| Compound | Symmetry | System | Theory | Point-defect relaxation volume from a 216-site supercell calculation [Å^3] | Shortest defect–Al distance [Å] | off-centre displacement of the F defect atom from its site [Å] | Q_Bader(F), defect atom [e] |
|---|---|---|---|---|---|---|---|
| RuAl | Pm-3m | off-center F on Ru's site | r2SCAN | 3.3 | 1.97 | 0.96 | -0.95 |